Computed values

a free-standing (110) film of 8 cation layers cut from cubic (fluorite, Fm-3m) CeO2 (with 2 NH3 taken up on each face per 42 Å² cell) was studied in one-shot HSE06 on r²SCAN+rVV10 orbitals and geometries (remark: not checked against measurements; sensitive to the arrangement of H; one-shot gaps come out too wide in this compound; the k-mesh can miss a band edge), where its electron affinity from the bulk CBM, averaged over both surfaces equals 0.55 eV.

a free-standing (101) slab of polar orthorhombic (Pca21) HfO₂ with 5 cation layers (without surface passivation, polar axis along [001]) was studied in HSE06 on r²SCAN+rVV10 geometries (remark: not checked against measurements; it may have no barrier to the lower form; only metastable; the k-mesh can miss a band edge), where its E_ea relative to the bulk conduction-band edge (positively polarised face) equals 0.42 eV.

a vacuum-separated Hf₀.₅Zr₀.₅O₂ (111) slab containing 5 cation planes and constructed from the nonpolar orthorhombic structure (space group Pbcn) (Miller indices referred to a 4.9 × 5.7 × 5.2 Å cell, alternating Hf and Zr planes, 2 O replaced by NH per 48 Å² cell on each surface) was studied in one-shot HSE06 on r²SCAN+rVV10 orbitals and geometries (remark: not checked against measurements; it may have no barrier to the lower form; sensitive to the arrangement of H; only metastable; the k-mesh can miss a band edge), where its bulk-referenced EA on the higher-vacuum-level side of the slab equals 1.49 eV and its E_vac − E_CBM(bulk) at the face with the lower vacuum level equals 1.36 eV.